DFT results

## Al2CS (P3m1), Sn substituting for Al (4-fold site), 1 in 18
PET-OMat-S+D3(BJ) (machine-learned potential) results
substitution energy: 2.75 eV

## CdCl2 (C2/m), Ga substituting for Cd, 1 in 12
vdW-DF-cx results
remark: doubtful: it includes the strain energy of another functional's geometry
substitution energy: 1.11 eV

## CuSnO2 (P4mm), Sb substituting for Cu, 1 in 8
PET-OMat-S (machine-learned potential) results
remark: doubtful: it includes the strain energy of another functional's geometry
substitution energy: -2.02 eV

## SrH$_{4}$O$_{3}$ (Pmc2$_{1}$, No. 26), Y dopant on a Sr site, 1/4 substitution
DFT (LDA) results
substitution energy: 1.03 eV

## VSiC$_{2}$ (R3m, No. 160), Sc dopant on a vanadium site, 1/7 substitution
DFT-PBEsol results
substitution energy: -0.72 eV

## PbSiO$_{3}$ (Pm$\bar{3}$m, No. 221), N dopant on an O site, 1/24 substitution
SevenNet-0 (machine-learned potential) results
substitution energy: 3.82 eV

## ordered Hf$_{0.5}$Ti$_{0.5}$H$_{2}$ (R$\bar{3}$m, No. 166), vanadium dopant on a Ti site, 1/4 substitution
DFT-PBEsol results
remark: doubtful: it includes the strain energy of another functional's geometry
substitution energy: 1.17 eV

## marcasite-type CoTe$_{2}$, Cu dopant on a Co site, 1/8 substitution
DFT (LDA) results
remark: doubtful: it includes the strain energy of another functional's geometry
substitution energy: 0.44 eV

## Ge4Si3C3 (Cm), As substituting for Ge (site 3 of 4), 1 in 12
DFT (LDA) results
remark: doubtful: it includes the strain energy of another functional's geometry
substitution energy: 1.54 eV

## Os$_{2}$CsO$_{6}$ (I4$_{1}$/amd, No. 141), H dopant on an O site, 1/24 substitution
DFT-PBEsol results
substitution energy: 2.32 eV

## ordered In$_{0.8}$Al$_{0.2}$Sb (Cm, No. 8), Ge dopant on an In site (site 1 of 4), 1/12 substitution
DFT-r2SCAN results
remark: doubtful
substitution energy: 1.18 eV

## ZnPdBe$_{4}$ (F$\bar{4}$3m, No. 216), In dopant on a Zn site, 1/4 substitution
DFT (LDA) results
substitution energy: 0.94 eV

## GeBi$_{2}$Te$_{4}$ (R$\bar{3}$m, No. 166), Sb dopant on a Ge site, 1/4 substitution
MACE-MPA-0 (machine-learned potential) results
remark: doubtful: it includes the strain energy of another functional's geometry
substitution energy: 0.17 eV

## ordered LiBr$_{0.75}$Cl$_{0.25}$ (Pm$\bar{3}$m, No. 221), Te dopant on a Br site, 1/12 substitution
MACE-MPA-0 (machine-learned potential) results
substitution energy: 3.01 eV

## pentlandite Co$_{9}$S$_{8}$, Mn dopant on a Co site (6-fold site), 1/18 substitution
PET-OMat-S (machine-learned potential) results
substitution energy: -0.07 eV

## orthorhombic SiS$_{2}$ (Ibam, No. 72), Al dopant on a Si site, 1/16 substitution
r2SCAN+D3(BJ) results
substitution energy: 0.30 eV

## Sn$_{2}$PbBaO$_{6}$ (I$\bar{4}$2m, No. 121), Sc dopant on a Sn site, 1/6 substitution
DFT-PBE results
substitution energy: -3.56 eV

## BAlSb$_{2}$ (R3m, No. 160), Zn dopant on a B site, 1/7 substitution
r2SCAN+SOC results
remark: doubtful: it includes the strain energy of another functional's geometry
substitution energy: -1.81 eV

## KH$_{2}$PO$_{3}$Te (Cm, No. 8), As dopant on a P site, 1/4 substitution
MS2 results
remark: doubtful: it includes the strain energy of another functional's geometry
substitution energy: 2.39 eV

## Hf2ZrCN2 (I4/mmm), Ti substituting for Zr, 1 in 5
DFT (LDA) results
remark: doubtful: it includes the strain energy of another functional's geometry
substitution energy: 0.03 eV

## SnCdPSb (R3m, No. 160), Se dopant on a P site, 1/7 substitution
PET-OMat-S (machine-learned potential) results
substitution energy: -0.87 eV

## NbZr$_{2}$HfN$_{4}$ (P$\bar{6}$m2, No. 187), C dopant on a N site (next to 3 Nb and 3 Zr), 1/16 substitution
DFT-PBEsol results
substitution energy: 1.63 eV

## Sn2S2SeTe (P3m1), Sb substituting for Te, under -0.75% of biaxial strain in the (0001) plane (on the ordered crystal's own axes), 1 in 4
r2SCAN+rVV10 results
remark: doubtful: it includes the strain energy of another functional's geometry
substitution energy: 0.26 eV

## cubic SrTiO3 (Pm-3m), Ga substituting for Ti, 1 in 8
r2SCAN+D3(BJ)-ATM results
substitution energy: 6.08 eV

## GaVC2 (P1), point defect Ge_Ga (site 5 of 5), site fraction 1/10
DFT-PBEsol results
substitution energy: -0.40 eV

## Sn$_{2}$GeSiO$_{8}$ (Imm2, No. 44), In dopant on a Sn site (site 1 of 2), 1/8 substitution
PBE+D3 results
remark: doubtful: it includes the strain energy of another functional's geometry
substitution energy: 2.19 eV

## NiCo$_{4}$Si$_{10}$ (C2/m, No. 12), Ge dopant on a Si site (site 4 of 5), 1/30 substitution
DFT (LDA) results
remark: doubtful: it includes the strain energy of another functional's geometry
substitution energy: 0.66 eV

## W2SSe3 (P3m1), Bi substituting for S, 1 in 4
PBE+D3(BJ) results
substitution energy: 2.94 eV

## SnCSi$_{6}$ (R3m, No. 160), Bi dopant on a Sn site, 1/4 substitution
DFT-PBEsol results
substitution energy: 0.85 eV

## GeSi$_{2}$C$_{2}$Sn (I$\bar{4}$m2, No. 119), Sb dopant on a Sn site, 1/5 substitution
DFT-PBE results
substitution energy: 1.07 eV

## Cu$_{2}$O (P4$_{2}$/nnm, No. 134), N dopant on an O site, +0.8% biaxial strain in the (001) plane, 1/8 doping
DFT-PBEsol results
substitution energy: 2.35 eV

## triclinic Al$_{11}$Mn$_{4}$, Zn dopant on an Al site (site 3 of 6), 1/22 substitution
DFT-PBEsol results
substitution energy: 0.56 eV